DFT results

Task: estimate the r²SCAN result for the neutral point defect H_i in anatase-type iridium oxide (in the oxygen-rich limit, using a cell of 30 atoms).
Answer: formation energy -0.25 eV

Q: What does GGA-PBEsol give for a neutral W vacancy in C15 HfW2 in Fd-3m (24-atom cell, Hf-rich)?
A: The formation energy is 3.88 eV.

Q: What does DFT-LDA give for the neutral point defect V_N in Ti4ZnSnN2 (titanium zinc tin nitride) in P-6m2 (vs. pure elements, 32 atoms/cell)?
A: The formation energy is 5.31 eV.

Task: estimate the GGA-PBE result for the neutral point defect Si_i in ordered Ge0.0625Si0.9375 in P3m1 (in the germanium-rich limit, using a cell of 48 atoms) (remark: doubtful: it includes the strain energy of another functional's geometry).
Answer: formation energy 3.86 eV

Task: estimate the r²SCAN result for the neutral point defect V_Al in NaCl-type aluminum arsenide (in the aluminum-rich limit, using a cell of 54 atoms) (remark: doubtful).
Answer: formation energy 1.53 eV

Task: estimate the PBE+D3(BJ) result for the neutral point defect H_i in ordered Mo0.5W0.5Se2 in P-6m2 (vs. pure elements, 24 atoms/cell).
Answer: formation energy 1.04 eV

Task: estimate the SevenNet-0 (machine-learned potential) result for a neutral Sn vacancy in Pb2SnS3 in P-3m1 (24-atom cell, from the pure elements).
Answer: formation energy 1.00 eV

Task: estimate the GGA-PBEsol result for the neutral point defect V_Sn in ordered Sn0.5Si0.5O2 in Cmmm (24-atom supercell at +2% (001) epitaxial strain ({001} in tetragonal indexing), pure-element chemical potentials) (remark: doubtful).
Answer: formation energy 9.34 eV

Task: estimate the RPBE result for the neutral point defect Vac_V in intermetallic Ti2VPt in Fm-3m (vs. pure elements, 32 atoms/cell) (remark: doubtful: it includes the strain energy of another functional's geometry).
Answer: formation energy 0.10 eV

Task: estimate the MACE-MPA-0+D3(BJ) (machine-learned potential) result for the neutral point defect V_Sc in BiScO2Te in Fmm2 (biaxial ε_∥ = -2%, (110) plane in the ordered lattice's basis, cell size 25 atoms, μ_i at pure-element values).
Answer: formation energy 6.75 eV

Q: What does GGA-PBEsol give for the neutral point defect Si_i in GeSi11 in Cm (in the silicon-rich limit, using a cell of 36 atoms) (remark: doubtful)?
A: The formation energy is 2.77 eV.

Task: estimate the MACE-MPA-0 (machine-learned potential) result for the neutral point defect N_i in InGa3Al2N6 (indium gallium aluminum nitride) in Cm (vs. pure elements, 24 atoms/cell).
Answer: formation energy 3.27 eV

Q: What does PET-MAD-S 1.6+D3(BJ) (machine-learned potential) give for a neutral Ca vacancy in SrCaAsI in Pmm2 (32-atom cell, from the pure elements)?
A: The formation energy is 2.45 eV.

Q: What does PW91 give for the neutral point defect V_Bi (site 2 of 2) in a sheet of InBi2SbTe6 (vs. pure elements, 20 atoms/cell) (remark: doubtful: it includes the strain energy of another functional's geometry)?
A: The formation energy is 1.83 eV.

Task: estimate the PET-MAD-S 1.6 (machine-learned potential) result for the neutral point defect Ti_Sb in Ti3W3Sb2 (titanium tungsten antimonide) in R32 (vs. pure elements, 32 atoms/cell).
Answer: formation energy 0.40 eV

Task: estimate the DFT-LDA result for the neutral point defect V_B in a sheet of boron nitride (in the nitrogen-rich limit, using a cell of 32 atoms) (remark: doubtful: it includes the strain energy of another functional's geometry).
Answer: formation energy 7.43 eV

Q: What does r²SCAN give for the neutral point defect Cl_i in Cd2AgCCl in Pm (vs. pure elements, 30 atoms/cell) (remark: doubtful: it includes the strain energy of another functional's geometry)?
A: The formation energy is 0.80 eV.

Q: What does DFT-LDA give for the neutral point defect V_Sr in cubic strontium fluoride (in the fluorine-rich limit, using a cell of 24 atoms)?
A: The formation energy is 2.22 eV.

Q: What does GGA-PBEsol give for the neutral point defect H_i in chromium disilicide in I4/mmm (in the chromium-rich limit, using a cell of 27 atoms) (remark: doubtful: it includes the strain energy of another functional's geometry)?
A: The formation energy is 1.10 eV.

Q: What does GGA-PBE give for a neutral H interstitial in HfZrSn2S8 in P3m1 (36-atom cell, from the pure elements) (remark: doubtful: it includes the strain energy of another functional's geometry)?
A: The formation energy is 0.67 eV.

Q: What does GGA-PBE give for the neutral point defect V_O (site 1 of 3) in potassium tungstate in C2/m (vs. pure elements, 28 atoms/cell) (remark: doubtful: it includes the strain energy of another functional's geometry)?
A: The formation energy is 4.93 eV.

Task: estimate the DFT-LDA result for the neutral point defect Li_i in CdPbSeTe in R3m (vs. pure elements, 28 atoms/cell) (remark: doubtful: it includes the strain energy of another functional's geometry).
Answer: formation energy -1.12 eV

Task: estimate the SCAN result for the neutral point defect V_Li in intermetallic LiIrGa2 in I4/mmm (referenced to the elemental phases, 32 atoms per supercell, biaxial ε_∥ = +1.5% in (001)) (remark: doubtful: it includes the strain energy of another functional's geometry).
Answer: formation energy 0.90 eV

Q: What does PET-OMat-S+D3(BJ) (machine-learned potential) give for a neutral In-on-Ga antisite (site 2 of 3) in InGa3Te4 in P3m1 (32-atom cell, from the pure elements)?
A: The formation energy is 0.11 eV.